DFT results

3C-SiC (space group F-43m), Pt on Si's site, charge +1, 1 unpaired electron, no free-carrier scattering / r2SCAN + T-matrix and Boltzmann transport (remark: this method missed its lab check on dopants that give free carriers; the defect's scattering is probably a little low; leaves out scattering by the defect's spin or reorientation; rough, as its electronic state depends on the k-points; sensitive to a small gap between the defect's levels) / threshold defect concentration (lowering the lattice thermal conductivity at 300 K by 10%): 2.6e+17 cm⁻³ / threshold defect concentration (lowering the lattice thermal conductivity at 300 K by 50%): 9.6e+18 cm⁻³
Mo(110), with half a layer of O in threefold hollows (2×1), N atom (in C6H14N; bonded to 2 C, and to 2 Mo of the surface) of the adsorbed product of the step SiH3(NiPr2) → SiH3* + NiPr2*, coverage 0.89 per nm² / PBEsol ΔSCF on r2SCAN+rVV10 geometries (remark: not checked against measurements; the product may have lower forms) / core-level N 1s binding-energy shift (relative to N bonded to 2 C and Si in gaseous SiH3(NiPr2), after adding the adsorbate-free surface's work function): -0.66 eV